Simulation summary

compound	system	functional	remark	Arrhenius activation energy of desorption of the gaseous product (250 °C) [eV]	log10 of the rate constant of desorption of the gaseous product in s⁻¹ (250 °C)
amorphous SiO2 with 4.1 OH per nm²	reaction O-H* + Mn(iPr-amd)2 → O-Mn(iPr-amd)* + HiPr-amd (Mn(iPr-amd)2 = bis(N,N'-diisopropylacetamidinato)manganese), 1.45 nm² cell, gas at 10 Pa	transition-state theory on optB88-vdW//r2SCAN+rVV10	not checked against measurements; an upper limit; one patch of a glass that a learned potential made; the slab has a lower form	1.89	1.6